r2SCAN with spin–orbit coupling + Boltzmann transport with a constant relaxation time gives hexagonal La3ZrSb5 (space group #193) (at the r2SCAN equilibrium geometry) (remark: the same calculation in r2SCAN missed its lab check on Hall coefficients for a constant mean free path; without dispersion, so weakly bound layers or chains may lie too far apart; may not be converged; so anisotropic that a polycrystal's value can lie far from the mean) an ordinary R_H at 295 K (H ∥ a, low-field limit, negative if electron-like) of 7.85 ×10⁻¹⁰ m³/C, an ordinary weak-field Hall coefficient at 295 K with the field along the c axis (negative for electron-like carriers) of 12.8 ×10⁻¹⁰ m³/C and an orientationally averaged weak-field ordinary Hall coefficient at 295 K of 9.49 ×10⁻¹⁰ m³/C.

PBEsol ΔSCF on r2SCAN+rVV10 geometries predicts that a C atom (bonded to H and 2 C; one of 4 alike) of intact adsorbed MgCp2 on amorphous Si3N4 surface with 4.3 NH2 and 4.3 NH groups per nm² (adsorbate coverage of 0.86 per nm²) (remark: its lab check passed, but had no case like this; one small patch, and a learned potential made the glass; the surface is metastable, as it has a lower form; partly dissociated, with a bond stretched by over 18%) has a C 1s core-electron binding energy (CEBE) from the adsorbate-free substrate's vacuum level on a scale anchored to one measured line of 287.36 eV.

r2SCAN+rVV10 gives the etch step (*Si)GeBr3 + H(g) → *Si• + GeHBr3(g) (H• breaking the last Ge-Si back bond, from the Ge side) on Si(111) with every top Si atom bearing a single H (lateral cell area of 1.15 nm²) (remark: the saddle covers only a later part of the step) a ZPVE correction to the saddle-point energy relative to isolated reactants of 0.19 eV.

r2SCAN+rVV10 gives non-polar orthorhombic (Pbcn) HfO2 with Al on 12.5% of the cation sites and compensating vacancies on 3.12% of the O sites, with the dopants filling adjacent cation planes in turn, normal to the polar phase's a axis (Hf28Al4O62 supercell, zero stress) (remark: not checked against measurements) an energy relative to the polar orthorhombic Pca2_1 phase of 23.4 meV per formula unit.

LC-ωPBE-D3(BJ)/SMD//B3LYP-D4 predicts that the aqueous cleavage of the Si-N bond of Si(NH2)3-NH2 (a cluster model of silicon nitride) by water (3 further explicit waters, in pure water, associative path) (remark: this method missed its lab check) has a ΔG_RC relative to isolated reactants (T = 25 °C) of 9.3 kJ mol⁻¹, a ΔG‡(TS1) vs. separated reactants (Si–O formation, 25 °C) of 72.1 kJ mol⁻¹, a free-energy difference at 25 °C (first intermediate, an adduct, minus separated reactants) of -10.8 kJ mol⁻¹, a G_rel of intermediate 2 (adduct, 25 °C, reference: reactants at infinite separation) of -8.1 kJ mol⁻¹, a Gibbs free energy of TS2 (Si–N bond cleavage) relative to the separated reactants at 25 °C of -5.5 kJ mol⁻¹ and a relative Gibbs energy of the post-reaction complex (25 °C, separated reactants as zero) of -67.0 kJ mol⁻¹.

rev-vdW-DF2 predicts that the band of the rock of CH3 bonded to O (mixed with the up-and-down vibration of H bonded to three Ru; 2 modes per cell) at the reacting site before the step OMe* + H* → MeOH (earlier: MeOH dissociates at a bond to H) on bare ruthenium (0001) substrate (lateral cell size 1.0 nm²) (remark: such values missed their lab check in r2SCAN+rVV10) has an intensity-weighted band center in the harmonic approximation of 1118 1/cm.

r2SCAN with semicore states gives an O atom (bonded to 1 In, 1 Ga and 2 Zn at 1.91 to 2.36 Å) in amorphous In-Ga-Zn-O (In:Ga:Zn = 1:1:2) (defect-free, melt-quenched sample 3) (remark: such values missed their lab check; a learned potential made the glass; the sign means little, as η is near 1) an electric quadrupole coupling constant C_Q of the O-17 nucleus of 3.43 MHz.

RPBE//rev-vdW-DF2 predicts that NO on Si-terminated TaSi2(10-12) (remark: the same calculation in rev-vdW-DF2 missed its lab check on binding energies; the surface itself rearranges) has an adsorption free energy in the harmonic approximation at 200 °C and 10 Pa of -0.79 eV, an adsorption free energy in the harmonic approximation at 300 °C and 10 Pa of -0.53 eV and an adsorption free energy in the harmonic approximation at 400 °C and 10 Pa of -0.27 eV.

optB88-vdW//rev-vdW-DF2 predicts that CH3CHCH/Mo(110) (remark: the same calculation in rev-vdW-DF2 missed its lab check; some starts fell apart, so it may be short-lived) has a ΔE_form (ref. CH4(g) and H2(g)) of 1.37 eV.

transition-state theory on HSE06-D3(BJ)//r2SCAN+rVV10 predicts that the reaction O-Mo(NtBu)2(NMe2)* + H2O → O-Mo(NtBu)(NHtBu)(NMe2)(OH)* (addition across a double bond; following O-H* + Mo(NtBu)2(NMe2)2 → O-Mo(NtBu)2(NMe2)* + HNMe2; the grafted Mo is bonded to one O of the surface) on hydroxylated α-cristobalite SiO2(101) with 4.9 single silanols per nm² (1.63 nm² slab cell) (remark: not checked against measurements) has a log10(rate/s⁻¹) per free site from the gas at 1 Torr, 100 °C of -10.6, a log10(rate/s⁻¹) per free site from the gas at 1 Torr, 200 °C of -7.9, a log10(rate/s⁻¹) per free site from the gas at 1 Torr, 300 °C of -6.1, a log10(rate/s⁻¹) per free site from the gas at 1 Torr, 400 °C of -4.9 and a log10 of the rate constant in s⁻¹ from the adsorbed state at 100 °C of -3.0.

r2SCAN with semicore states gives a Zn atom (bonded to 4 O at 1.88 to 2.19 Å) in amorphous InGaZnO4 (cooled at 270 K/ps) (defect-free, quenched sample 3) (remark: such values missed their lab check; a learned potential made the glass) a C_Q(⁶⁷Zn) of -23.1 MHz.

BEEF-vdW on rescaled rev-vdW-DF2 geometries predicts that S in place of one Mo atom 2.4 Å below the Si-terminated Mo3Si(110) surface (remark: the same calculation in rev-vdW-DF2 missed its lab check on pure metals) has a ΔE for host + H2S(g) → host with S replacing one Mo + H2(g) + Mo(s) of 2.09 eV and an E_segr from a like site at 4.1 Å depth to this site (negative if exothermic) of 0.20 eV.